DFT results

| compound | space group | method | transport spin polarization (negative if minority spins dominate) [%] | minimum directional plasma frequency [eV] | maximum plasma frequency over all directions [eV] | electron mean free path–resistivity product λρ_0 [10⁻¹⁶ Ω m²] | ρλ along the best axis [10⁻¹⁶ Ω m²] | resistivity–mean free path product along the least favorable axis [10⁻¹⁶ Ω m²] |
|---|---|---|---|---|---|---|---|---|
| FeCo4Al | C2/m, no. 12 | r2SCAN | 76 | 5.40 | 6.05 | 9.7 | 8.3 | 13.2 |
| Rh4Cu | R-3m, no. 166 | r2SCAN | 0.00 | 6.10 | 7.91 | 5.0 | 4.4 | 7.2 |
| SrCu2Zn3 | P6/mmm, no. 191 | r2SCAN | 0.00 | 5.87 | 8.12 | 9.6 | 6.9 | 11.9 |
| Mn3Al2Ge | Cmmm, no. 65 | r2SCAN | 0.00 | 3.14 | 4.15 | 16.0 | 12.4 | 23.1 |
| TaMnIr2 | Fm-3m, no. 225 | r2SCAN | 47 | 4.74 | 4.74 | 13.3 | 13.3 | 13.3 |
| LaIr3Ge2 | P6/mmm, no. 191 | r2SCAN | 0.00 | 2.92 | 7.47 | 17.6 | 8.4 | 38.8 |
| ScNi2Ga | Fm-3m | r2SCAN | 0.00 | 5.39 | 5.39 | 8.8 | 8.8 | 8.8 |
| CaNi2Al | P6_3/mmc, no. 194 | r2SCAN | 0.00 | 3.26 | 6.32 | 10.0 | 7.7 | 24.8 |
| CaAl5 | P6/mmm | r2SCAN | 0.00 | 6.03 | 7.59 | 11.3 | 8.8 | 13.1 |
| VRh | Cmmm, no. 65 | r2SCAN | 0.00 | 2.99 | 4.36 | 16.5 | 11.2 | 22.3 |
| SrCdAl3 | I-4m2, no. 119 | r2SCAN | 0.00 | 2.97 | 5.10 | 23.1 | 18.8 | 43.2 |
| Ta2Rh5Ge | Pbam, no. 55 | r2SCAN | 0.00 | 2.44 | 2.69 | 19.1 | 18.8 | 19.6 |